Calculated properties

| Crystal | Symmetry | Theory | Remark | Formation energy [eV/atom] |
|---|---|---|---|---|
| Mo₂NbS₄Se₂ | #156 | HSE06+D3(BJ) | doubtful: it includes the strain energy of another functional's geometry | -0.9 |